Computed values

formula & case & theory & remark & isotropic hyperfine parameter a(⁶⁹Ga) [MHz] & axial hyperfine coupling constant b of ⁶⁹Ga (with A∥ = a + 2b) [MHz] \\
\hline
wurtzite GaN & Rh_{i}, charge +2, spin 1/2, about Cs symmetry, nucleus: Ga with 4 N at 1.94 Å, 4.19 Å from the atom with the most spin & PBEsol on HSE06 geometries & the isotropic part lacks core polarization & 191 & 14.1 \\